According to r2SCAN, Sn_Ga near the a-SiO2/a-InGaZnO4 interface (model 2) (site in the amorphous InGaZnO4 film, 2.5 Å off interface 1, CN = 4 (O)) (remark: one site in one model; shallow levels aren't counted; includes a wider rearrangement of the stack) has a lowest-formation-energy charge state across the whole amorphous InGaZnO4 band gap of 1 e. At the HISS level, defect complex of C_O and F near the interface of amorphous HfO2 on amorphous InGaZnO4 (depth in a-InGaZnO4 = 0.9 Å, relative to interface 1) (remark: one site in one model; shallow levels aren't counted; includes a wider rearrangement of the stack) shows a lowest-formation-energy charge state across the whole amorphous InGaZnO4 band gap of 5 e. According to TASK, Ti_Al near the a-Al2O3/a-InGaZnO4 interface (depth in a-Al2O3 = 1.3 Å, relative to interface 1) (remark: one site in one model; shallow levels aren't counted) has a lowest-formation-energy charge state across the whole amorphous InGaZnO4 band gap of 1 e.